Simulation summary

formula; space group; case; theory; remark; result
BaSr5O6; P-62m; -; r2SCAN+D3(BJ); -; "mean electronic relative permittivity 3.746; long-wavelength refractive index (mean over directions) 1.935; birefringence (extraordinary less ordinary index) 0.035"
FrAu2CuS2; C2/m; -; TASK; -; hole mass (harmonic mean over directions) 0.606 m_e
AlB2P3; P3m1; -; LDA; -; lowest optical phonon at the zone centre (negative if imaginary) 110.6 cm⁻¹
ZrCuPdAl; F-43m; -; mBEEF; -; "density of states within about 0.2 eV of the Fermi level 0.384 states/eV per atom; mean Fermi velocity 4.712 10⁵ m/s"
Ti3W3Ge2Si; P-62m; -; PBEsol; -; "density of states within about 0.4 eV of the Fermi level 0.744 states/eV per atom; shear modulus (Hill average) 87.62 GPa; Young's modulus (Hill average) 229.3 GPa; elastic constant C11 328.8 GPa; elastic constant C12 165.8 GPa; elastic constant C13 133.4 GPa"
YCd2PO6; R-3; -; PBEsol; -; mean electron effective mass 0.33 m_e
Ti3VC2Sn2; P3m1; -; PBEsol; -; volume 14 Å³/atom
SrRu2GeAs; I4mm; under biaxial strain of +2% in the (001) plane; r²SCAN; -; calculated band gap 0.0 eV
SrAl2S4 (strontium thioaluminate); I422; -; PET-OMAD-S (machine-learned potential); -; volume 23 Å³/atom
YInSbAsO8; I-4m2; -; MACE-MPA-0 (machine-learned potential); -; volume 14 Å³/atom
Mn2CoZn; P4mm; -; r²SCAN; -; "lattice constant a 2.990 Å; lattice constant c 6.019 Å; density 7.225 g/cm³; mean distance to the nearest neighbour 2.527 Å; shortest distance from Co to its first shell of neighbours 2.460 Å; longest distance from Co to its first shell of neighbours 3.017 Å"
rhombohedral dibismuth triselenide; -; ε_[11-20] = -1.2%, uniaxial; optB88-vdW; -; "energy relative to the unstrained cell 0.815 meV/atom; uniaxial stress, positive in tension -0.715 GPa"
HfSn3Zr4O2; Fmmm; -; PBEsol; -; volume 19 Å³/atom
NaAuHPS4; P1; -; WC; doubtful; mean electron effective mass 1.24 m_e
TiNb2CN2; Amm2; -; PBEsol; -; volume 11 Å³/atom
ordered Be2Ge0.5Sn0.5; R-3m; -; SCAN; -; density of states within about 0.2 eV of the Fermi level 0.143 states/eV per atom